Simulation summary

We ran rev-vdW-DF2 on the band of the Si-O stretch of OH bonded to Si (mixed with the motion of the slab's own bonds; the lower in wavenumber of 2 such; 2 modes per cell) at the reacting site after the step O-H* + O-HfBr3* → (O)2HfBr2* + HBr (earlier: HfBr4 binds at O-H and loses Br as HBr) on a-SiO2 terminated by OH at an areal density of 4.1 nm⁻² (supercell cross-section 1.5 nm²) (remark: one small patch, and a learned potential made the glass; the product may have lower forms) and found that its mean bond distance of the stretching bonds is 1.631 angstrom.